First-principles data

We ran r2SCAN+rVV10 on the reaction CF3COOH → O2CCF3* + H* (opening one of the surface's Si-O bonds) on a-SiO2 with a surface OH coverage of 4.1 per nm² (slab cell with a surface area of 1.45 nm²) (remark: one patch of a glass that a learned potential made; the slab has a lower form) and found that its dTS(H–O) of the bond formed in the reaction is 1.03 Å, its dTS(O–Si) of the bond formed in the reaction is 1.77 Å, its dTS(O–H) of the bond cleaved in the reaction is 1.47 Å, its dTS(O–Si) of the bond cleaved in the reaction is 1.97 Å and its lower limit on the imaginary-mode wavenumber at the TS is 30 cm⁻¹.